compound & symmetry & case & functional & remark & result \\
\hline
Ba2LaTaO6 & R-3 & Sr substituting for La, 1 in 4 & r2SCAN & - & a 6.166 Å; lattice constant c 14.80 Å; mean distance between the dopant and its 6 nearest neighbours 2.431 Å; volume change per atom 0.237 % \\
Sb2STe2 & Pm & sheet, 2 layers & MS-B86bl & doubtful & ionization potential (IP) 5.1 eV \\
F$_2$H$_2$Sn & P2$_1$ & point defect In$_\text{Sn}$, site fraction 1/6 & rVV10 & - & substitution energy 1.3 eV \\
rock-salt plutonium antimonide & - & point defect W$_\text{Pu}$, 25% W-doped & AM05 & - & N(E) within ~0.4 eV of E$_F$ 2.761 states/eV per atom; DOS spin polarization near E$_F$ 80.85 %; M$_{tot}$ per cell 16.87 μB; largest local spin magnetic moment μ$_{spin}$ 5.080 μB \\
(100) AsGa$_3$In$_2$Sb$_4$ surface & Imm2 & 8.7 Å thick & PBEsol & - & surface energy 0.5 J/m^2 \\
Sn2HgBi2 & P-1 & (100) surface, 8.8 Å film & r2SCAN & - & vacuum work function 4.3 eV \\
SnTe$_2$ (tin ditelluride) & P6$_3$mc & point defect Sb$_\text{Te}$ (site 1 of 2), site fraction 1/16 & r²SCAN-L & - & N(E) within ~0.4 eV of E$_F$ 0.480 states/eV per atom \\
(110) Co$_2$NbV surface & P4/mmm & 3.9 Å thick & r2SCAN & doubtful: it includes the strain energy of another functional's geometry & surface energy 2.5 J/m^2 \\